At the r²SCAN+rVV10 level, a shorted capacitor of tetragonal (P4mm) PbZr0.5Ti0.5O3 (001) between LaO-ended LaNiO3(001) electrodes (17 cation planes thick, ending in (Zr,Ti)O2, ordered alloy, cubic perovskite LaNiO3 strained to fit the film, abrupt single-domain model, at the interface that the polarization points away from) (remark: not checked against measurements; the electrode is strained by up to 5.1%) shows an areal density of contacts from the film's Zr to the electrode's O of 3.1 per nm², a shortest length of contacts from the film's Zr to the electrode's O of 2.12 Å, a mean length of contacts from the film's Zr to the electrode's O of 2.12 Å, an areal density of contacts from the film's Ti to the electrode's O of 3.1 per nm², a shortest length of contacts from the film's Ti to the electrode's O of 2.13 Å and a mean length of contacts from the film's Ti to the electrode's O of 2.13 Å.